MnS (R-3m); vdW-DF-cx; net magnetization: 0.0 μB/atom
RuTeSe (Pmn2$_1$); DFT (PBEsol); polycrystalline shear wave velocity: 3.046 km s⁻¹; θ$_D$ from elastic constants: 369.8 K